{"formula": "Zn2Cu3Ta", "sg": "P4/mmm", "xc": "r2SCAN", "average Bader charge of Ta [e]": 0.79, "average Bader charge of Cu [e]": -0.37, "average Bader charge of Zn [e]": 0.15}
{"formula": "iron tetrafluoride (FeF4)", "sg": "P212121", "xc": "r2SCAN+U", "VBM offset between the two spin channels [eV]": 0.36, "energy separation between the spin-up and spin-down conduction band minima [eV]": 1.02}
{"formula": "C10H17Br2N3", "sg": "P21", "xc": "r2SCAN+rVV10", "elastic constant C44 [GPa]": 6.7, "elastic constant C55 [GPa]": 4.6, "elastic constant C66 [GPa]": 4.8, "elastic constant C15 [GPa]": -0.7, "elastic constant C25 [GPa]": 0.5, "elastic constant C35 [GPa]": -2.3}
{"formula": "BiO(NO3)", "sg": "Aem2", "xc": "r2SCAN+rVV10", "Pugh ratio (K/G)": 1.85, "longitudinal elastic wave velocity (vl) [km s⁻¹]": 3.41, "transverse wave speed cT [km s⁻¹]": 1.91, "average sound speed v_avg [km s⁻¹]": 2.13, "Debye characteristic temperature [K]": 269, "minimum phonon thermal conductivity [W/(m K)]": 0.73}
{"formula": "LiHgInF6", "sg": "P42nm", "xc": "r2SCAN", "average Bader charge of Li [e]": 0.93, "average Bader charge of Hg [e]": 1.36, "average Bader charge of In [e]": 2.20, "average Bader charge of F [e]": -0.75}
{"formula": "Y2Zr3Ni2", "sg": "C2/m", "xc": "r2SCAN", "elastic constant C46 [GPa]": -4.8}
{"formula": "Sn4Au3PtLa2", "sg": "P-4m2", "xc": "r2SCAN", "average volume of lanthanum atoms by Bader partitioning [Å^3]": 24.2, "average volume of platinum atoms by Bader partitioning [Å^3]": 25.2, "average volume of gold atoms by Bader partitioning [Å^3]": 26.4, "average volume of tin atoms by Bader partitioning [Å^3]": 22.1}
{"formula": "Zn2Pd8Mn", "sg": "C2/m", "xc": "r2SCAN", "average volume of manganese atoms by Bader partitioning [Å^3]": 10.9, "average volume of palladium atoms by Bader partitioning [Å^3]": 16.0, "average volume of zinc atoms by Bader partitioning [Å^3]": 11.1}